{"compound": "hexagonal Hf2V3NbN6", "space_group": "P-6m2, hexagonal", "method": "DFT-PBEsol", "elastic modulus C33 [GPa]": 658.3, "elastic modulus C44 [GPa]": 132.9, "VRH Poisson's ratio": 0.265, "polycrystalline longitudinal elastic wave velocity v_l [km s⁻¹]": 7.438, "transverse sound velocity v_t of the polycrystalline aggregate [km s⁻¹]": 4.206, "θ_D^el [K]": 652.2}
{"compound": "hexagonal ZnNb2B6", "space_group": "P6/mmm, hexagonal", "method": "DFT-PBEsol", "elastic modulus C33 [GPa]": 436.9, "elastic modulus C44 [GPa]": 160.2, "VRH Poisson's ratio": 0.221, "polycrystalline longitudinal elastic wave velocity v_l [km s⁻¹]": 8.801, "transverse sound velocity v_t of the polycrystalline aggregate [km s⁻¹]": 5.267, "θ_D^el [K]": 834.2}
{"compound": "YNi2Ge", "space_group": "P63/mmc", "method": "DFT-PBEsol", "elastic modulus C33 [GPa]": 98.52, "elastic modulus C44 [GPa]": 42.20, "VRH Poisson's ratio": 0.290, "polycrystalline longitudinal elastic wave velocity v_l [km s⁻¹]": 4.841, "transverse sound velocity v_t of the polycrystalline aggregate [km s⁻¹]": 2.635, "θ_D^el [K]": 348.7}
{"compound": "hexagonal ZrTiSi", "space_group": "P-62m, hexagonal", "method": "DFT-PBEsol", "elastic modulus C33 [GPa]": 201.1, "elastic modulus C44 [GPa]": 108.8, "VRH Poisson's ratio": 0.249, "polycrystalline longitudinal elastic wave velocity v_l [km s⁻¹]": 7.001, "transverse sound velocity v_t of the polycrystalline aggregate [km s⁻¹]": 4.047, "θ_D^el [K]": 518.5}
{"compound": "hexagonal ZrPtGe", "space_group": "P63mc, hexagonal", "method": "hybrid DFT (HSE06)", "elastic modulus C33 [GPa]": 214.2, "elastic modulus C44 [GPa]": 77.92, "VRH Poisson's ratio": 0.299, "polycrystalline longitudinal elastic wave velocity v_l [km s⁻¹]": 4.755, "transverse sound velocity v_t of the polycrystalline aggregate [km s⁻¹]": 2.544, "θ_D^el [K]": 324.1}
{"compound": "Mg4P2O", "space_group": "I4/mmm", "method": "DFT-PBEsol", "elastic modulus C33 [GPa]": 163.0, "elastic modulus C44 [GPa]": 53.74, "VRH Poisson's ratio": 0.233, "polycrystalline longitudinal elastic wave velocity v_l [km s⁻¹]": 7.809, "transverse sound velocity v_t of the polycrystalline aggregate [km s⁻¹]": 4.606, "θ_D^el [K]": 610.3}
{"compound": "tetragonal MgPd2Ga", "space_group": "P4/mmm, tetragonal", "method": "DFT-PBEsol", "elastic modulus C33 [GPa]": 124.9, "elastic modulus C44 [GPa]": 71.67, "Drude ħω_p (rms average over x, y and z) [eV]": 7.417, "unscreened plasma energy in the basal plane [eV]": 7.484, "c-axis Drude plasma frequency [eV]": 7.282, "direction-averaged ρλ [10⁻¹⁶ Ω m²]": 8.307}
{"compound": "hexagonal Ag2B", "space_group": "P63/mmc, hexagonal", "method": "DFT-PBEsol", "elastic modulus C33 [GPa]": 191.8, "elastic modulus C44 [GPa]": 58.70, "Drude ħω_p (rms average over x, y and z) [eV]": 7.188, "unscreened plasma energy in the basal plane [eV]": 6.777, "c-axis Drude plasma frequency [eV]": 7.946, "direction-averaged ρλ [10⁻¹⁶ Ω m²]": 8.761}
{"compound": "tetragonal Mo2IrNiCu2Al2", "space_group": "P-4m2, tetragonal", "method": "DFT-PBEsol", "elastic modulus C33 [GPa]": 234.6, "elastic modulus C44 [GPa]": 102.2, "VRH Poisson's ratio": 0.392, "polycrystalline longitudinal elastic wave velocity v_l [km s⁻¹]": 5.334, "transverse sound velocity v_t of the polycrystalline aggregate [km s⁻¹]": 2.244, "θ_D^el [K]": 318.9}
{"compound": "trigonal WTiAl10", "space_group": "P312, trigonal", "method": "DFT-PBEsol", "elastic modulus C33 [GPa]": 229.3, "elastic modulus C44 [GPa]": 83.98, "VRH Poisson's ratio": 0.242, "polycrystalline longitudinal elastic wave velocity v_l [km s⁻¹]": 6.844, "transverse sound velocity v_t of the polycrystalline aggregate [km s⁻¹]": 3.994, "θ_D^el [K]": 528.6}
{"compound": "tetragonal MoPt3Cu2", "space_group": "P4/mmm, tetragonal", "method": "DFT-PBEsol", "elastic modulus C33 [GPa]": 298.6, "elastic modulus C44 [GPa]": 131.3, "Drude ħω_p (rms average over x, y and z) [eV]": 5.577, "unscreened plasma energy in the basal plane [eV]": 6.075, "c-axis Drude plasma frequency [eV]": 4.418, "direction-averaged ρλ [10⁻¹⁶ Ω m²]": 8.937}
{"compound": "rhombohedral MgB2SiO6", "space_group": "R-3, rhombohedral", "method": "DFT-PBEsol", "elastic modulus C33 [GPa]": 242.3, "elastic modulus C44 [GPa]": 72.01, "VRH Poisson's ratio": 0.233, "polycrystalline longitudinal elastic wave velocity v_l [km s⁻¹]": 9.664, "transverse sound velocity v_t of the polycrystalline aggregate [km s⁻¹]": 5.705, "θ_D^el [K]": 932.5}